r²SCAN run on monoclinic SrMg4O5 in P2_1/m finished: net moment = 0.0 μB/atom
a learned potential, on a structure that the potential relaxed and DFT didn't run on YBeH2BO5 in P21 finished: volume by a learned potential, on a structure that it relaxed and DFT didn't = 8.02 Å³ per atom, formation energy by a learned potential, on a structure that it relaxed and DFT didn't = -2.685 eV per atom, energy above rivals by a learned potential, on a structure that it relaxed and DFT didn't = 42 meV per atom
r²SCAN run on monoclinic Ag2ZnRuO4 in C2/m finished: volume = 13 Å³/atom
r²SCAN run on monoclinic SrMo2O6 in C2/m finished: volume = 14 Å³/atom
G0W0@r2SCAN run on trirutile Li2TiF6 finished: least direct gap by G0W0 from r2SCAN = 9.03 eV, excess of the least direct gap over the band gap by G0W0 from r2SCAN = 0.00 eV
r²SCAN run on rhombohedral LiLaSe2 in R-3m, (0001) facet (remark: may be polar) finished: surface energy = 0.9 J/m2
r2SCAN+rVV10 run on PdO2 in P-3m1 finished: energy of formation = -0.5 eV/atom
r2SCAN+U run on orthorhombic NdCuO3 in Imma (remark: 4f levels left out) finished: calculated band gap = 0.7 eV